{"formula": "Pt5AlSn", "sg": "P4/mmm", "case": "v_Pt[0] (11-fold site), supercell size: 28 atoms, reference: pure elements", "xc": "r2SCAN+SOC", "remark": "doubtful: it includes the strain energy of another functional's geometry", "formation enthalpy [eV]": 1.29}
{"formula": "vanadium aluminium carbide MAX phase", "sg": "P63/mmc", "case": "Cr_Al, 25% Cr doping", "xc": "HSE", "electronic density of states near the Fermi level (within about 0.4 eV) [states/eV per atom]": 0.401}
{"formula": "La2Ag3Cu2", "sg": "C2/m", "case": "N_i[0], supercell size: 28 atoms", "xc": "HSE", "electronic density of states near the Fermi level (within about 0.4 eV) [states/eV per atom]": 0.450}
{"formula": "BeCdHgS3 (11-20)", "sg": "P3m1", "case": "5.8 Å thick film", "xc": "DFT-LDA", "E_vac − E_VBM [eV]": 6.14}
{"formula": "ordered Mg0.2Cd0.4Zn0.4S", "sg": "Imm2", "xc": "PET-OMAD-S (machine-learned potential)", "remark": "without LO-TO splitting", "highest-frequency Γ mode without LO–TO splitting [cm-1]": 387}
{"formula": "ordered Hf0.5Zr0.25Ti0.25Se2", "sg": "P3m1", "case": "F_i[0], supercell size: 36 atoms", "xc": "HSE06+D3(BJ)", "calculated width of the largest electronic gap close to E_F [eV]": 0.581, "calculated occupied-unoccupied gap [eV]": 0.000}
{"formula": "BaSn2Te3 (010)", "sg": "P-1", "case": "7.0 Å thick film", "xc": "SG4", "E_vac − E_VBM [eV]": 4.89}
{"formula": "K2BaCd2Te4 (010)", "sg": "C2/m", "case": "9.2 Å thick film", "xc": "HSE", "calculated minimum vertical band gap [eV]": 1.493}
{"formula": "LaIrSiP", "sg": "P4/nmm", "case": "Si_Ir[0], supercell size: 32 atoms", "xc": "DFT-LDA", "electronic density of states near the Fermi level (within about 0.4 eV) [states/eV per atom]": 0.365}
{"formula": "Rh3Pt", "sg": "Pm-3m", "case": "v_Rh[0], supercell size: 32 atoms", "xc": "r²SCAN", "electronic density of states near the Fermi level (within about 0.4 eV) [states/eV per atom]": 1.445}
{"formula": "Pt3CuAl6 (11-20)", "sg": "P3m1", "case": "6.3 Å thick film", "xc": "GGA-PBEsol", "remark": "doubtful", "electronic density of states near the Fermi level (within about 0.2 eV) [states/eV per atom]": 0.392}
{"formula": "CuBiO2", "sg": "C2/m", "case": "(010) surface, 5.4 Å film", "xc": "r²SCAN", "CBM depth below vacuum [eV]": 3.30}
{"formula": "cesium dibromoiodate(I) (CsIBr2)", "sg": "R-3m", "case": "(10-10) surface, 11.1 Å thick film", "xc": "SevenNet-l3i5 (machine-learned potential)", "surface energy σ [J/m^2]": 0.03}
{"formula": "Co2Ni", "sg": "I4/mmm", "xc": "PBEsol+DMFT", "max. long-lived d moment (PM state) [Bohr magnetons]": 0.927, "largest unscreened (instantaneous) d-shell local moment [Bohr magnetons]": 1.657, "effective mass enhancement": 2.435}
{"formula": "Au9Sn", "sg": "C2/m", "case": "(010) surface, 4.2 Å film", "xc": "GGA-PBEsol", "electron work function [eV]": 5.05}
{"formula": "ordered ZnSe0.5Te0.5 (110)", "sg": "I-42d", "case": "10.4 Å thick film", "xc": "WC", "E_vac − E_VBM [eV]": 5.43}
{"formula": "TaMoSe4", "sg": "Pmma", "case": "nanosheet, 4-layer", "xc": "vdW-DF2", "electronic density of states near the Fermi level (within about 0.2 eV) [states/eV per atom]": 0.619}
{"formula": "La6CO5", "sg": "C2/m", "case": "O_i[0], supercell size: 36 atoms, reference: pure elements", "xc": "GGA-PBEsol", "formation enthalpy [eV]": -3.53}
{"formula": "ScNi4Zn", "sg": "F-43m", "case": "neutral Ni vacancy, 24-atom cell", "xc": "r²SCAN", "average outward relaxation of the first-neighbor shell around the defect [Å]": -0.033, "max. displacement of host atoms [Å]": 0.046}
{"formula": "Zr3PtNiAuZn3", "sg": "P3", "case": "Au_Zr[0], supercell size: 27 atoms, reference: pure elements", "xc": "GGA-PBEsol", "formation enthalpy [eV]": 1.63}
{"formula": "Ti2PdSi2", "sg": "P4/mbm", "xc": "r²SCAN", "a-axis length [Å]": 6.238, "c [Å]": 3.781}
{"formula": "TaNbMoP3", "sg": "P3m1", "case": "Hf_Ta, 1 of 4 replaced", "xc": "HSE", "electronic density of states near the Fermi level (within about 0.4 eV) [states/eV per atom]": 0.269}
{"formula": "Ir3RuO8", "sg": "Immm", "xc": "r2SCAN+rVV10", "electronic density of states near the Fermi level (within about 0.4 eV) [states/eV per atom]": 0.451, "E_mix (ref. RuO2 and IrO2, both P42/mnm) [meV/atom]": -8.392}
{"formula": "BaAs3 (010)", "sg": "P21/c", "case": "15.7 Å thick film", "xc": "rev-vdW-DF2", "remark": "doubtful: it includes the strain energy of another functional's geometry", "surface energy σ [J/m^2]": 0.57}